Simulation summary

formula  symmetry  method  remark  result
Ti2Ge  I4/mcm  DFT (r2SCAN)  -  shear modulus μ 100 GPa; Young modulus 242 GPa
Hf4TiN4  I4/m  r2SCAN, for the best-conducting or the mean polarisation  above a zero of ε1 at 4.02 eV that is too damped to count  Epl of the lowest plasmon mode (best-conducting or average polarization) 19.35 eV
CaZr4O9  P4/n  hybrid DFT (HSE06)  -  calculated lowest direct bandgap 5.54 eV; calculated E_gap with SO coupling 5.28 eV; calculated density 5.41 g/cc; decomposition energy (negative if stable) 61 meV/atom
CuBeGaSe3  C2221  DFT (r2SCAN)  -  average volume per atom 20 A^3/atom